{"compound": "gaseous LaMe2(OH)", "system": "name: hydroxodimethyllanthanum", "method": "ωB97M-V//ωB97X-D3(BJ)", "ΔE_relax (cation, neutral geometry → cation geometry) [eV]": -0.92, "change in anion energy upon geometry optimization from the neutral structure [eV]": -0.03}